galena (PbS) in Fm-3m, cubic, point defect Bᵢ by r2SCAN+rVV10 => closest boron–sulfur distance, charge state +3 1.97 Å, closest boron–sulfur distance, charge state +1 1.91 Å
cyclo-C(CHC)CH(O)CHCHCH adsorbed on Rh(100) by RPBE//rev-vdW-DF2 (remark: the same calculation in rev-vdW-DF2 missed its lab check) => formation energy referenced to gas-phase CH₄, H₂O and H₂ 9.80 eV
amorphous In-Ga-Zn oxide (In:Ga:Zn = 3:1:1), O atom (bonded to 2 In, 1 Ga and 1 Zn; 3.65 Å from the defect) at an O vacancy holding two H (charge +2; as one H on metal and a hydroxyl; the missing O was bonded to 3 In and 1 Zn; nearest metals In at 2.1 Å, In at 2.2 Å, Zn at 2.7 Å, In at 2.7 Å and Zn at 2.9 Å) by r²SCAN (remark: such values missed their lab check; a learned potential made the glass) => ¹⁷O quadrupolar coupling constant C_Q 4.17 MHz, EFG tensor asymmetry 0.43
amorphous In-Ga-Zn oxide (In:Ga:Zn = 2:1:3), In atom (bonded to 5 O; 3.50 Å from the defect) at interstitial H (charge -1; as H on metal; nearest metals In at 1.8 Å, Zn at 2.4 Å, Zn at 2.5 Å, In at 2.8 Å and Zn at 3.0 Å) by LAK on r2SCAN geometries (remark: such values missed their lab check, which had only other elements; a learned potential made the glass; usually not the lowest form at this charge) => C_Q(¹¹⁵In) -152 MHz
ligand-transfer intermediate in the gas-phase reaction WOF₄ + Al(CH₃)₂Cl → WOClF₃ + Al(CH₃)₂F, in the singlet state, with the new bonds and those yet to be cleaved by ωB97M-V//ωB97X-D3(BJ) (remark: not checked against measurements) => 298 K enthalpy referenced to the isolated reactants -104.5 kJ/mol
a-GaZnO (Ga:Zn = 5:1), Ga atom (bonded to 5 O; 2.77 Å from the defect) at interstitial H (charge -1; as H on metal; nearest metals Ga at 1.6 Å, Ga at 1.7 Å, Ga at 2.8 Å, Ga at 3.0 Å and Ga at 3.1 Å) by r²SCAN (remark: not checked against measurements; a learned potential made the glass; usually not the lowest form at this charge; without the cell's charged background, about 0.2 eV higher per unit of positive charge; with the core hole its sign may differ) => initial-state chemical shift of the Ga 1s binding energy from its mean in the defect-free film -0.37 eV, Ga 1s BE shift (initial state only, same atom, defective minus pristine) -0.21 eV
O₃ adsorbed on a bare GaSb(110) slab, 0.63 intact molecules per nm² by RPBE-D3//r2SCAN+rVV10 (remark: the same calculation in r2SCAN+rVV10 missed its lab check; at best metastable, as a reacted form is lower in r2SCAN+rVV10; a bond of the surface opens) => adsorption energy, defined as E(adsorbate/surface) − E(surface) − E(free adsorbate) -1.95 eV
W in Pm-3n, cubic, point defect Ga(W), lowest-energy inequivalent site by r²SCAN => Bader charge on Ga -0.28 e, Ga site moment, m(Ga) 0 μB, V_rel -2.8 Å³, minimum Ga-W distance 2.81 Å
SiCl₄(ads) → SiCl₃(ads) + Cl(ads) on Si-terminated CoSi₂(111), iPr-dad-precovered at 0.7 nm⁻², 1.49 nm² cell, iPr-dad: 1,4-diisopropyl-1,4-diazabutadiene by rev-vdW-DF2 (remark: this method missed its lab check on clean surfaces' barriers; the clean surface's cell may differ in width; it binds differently on the clean surface) => transition-state energy relative to that on the clean surface, both referenced to the gas phase -0.25 eV
SrTiO₃ in the cubic Pm-3m structure with 3.7% of the Ti atoms replaced by Mo (6.2×10²⁰ cm⁻³), periodic array of neutral dopants, at the undoped r2SCAN lattice, site symmetry 4/mmm, no spin-orbit coupling by TASK on r2SCAN geometries (remark: not checked against measurements; another form is close in energy, and other methods may prefer it) => net magnetisation per impurity atom 2 μB, spin magnetic moment at the Mo site 1.34 μB, magnetization on the sites adjacent to Mo -0.05 μB
wurtzite AlN in P63mc, Sc on Al's site next to Si on Al's site, in its lowest form at each charge by DD-r2SCAN (remark: not checked against measurements) => relaxation volume ΔV_rel of the 0 charge state 5.7 Å³, slope of the defect formation energy versus biaxial strain in the (001) plane (tensile positive) for charge state 0 -139 meV/%, lowest slope of formation energy vs. tensile strain among defect orientations, uniaxial stress along [100], charge 0 -57 meV/%, strain sensitivity of the defect formation energy under [100] uniaxial tensile stress, signed maximum over orientations (q = 0) -35 meV/%
the transition state in the aqueous cleavage of the Ta-O bond of TaO(OH)2-OTaO(OH)2 (a cluster model of Ta2O5) by water, 3 further explicit waters, in pure water, hydrolysis; at this point: Ta-O breaks and H transfer by B3LYP-D4/C-PCM => Ta-O bond distance (bond to the leaving group) 2.776 Å, magnitude of the imaginary wavenumber 59 cm-1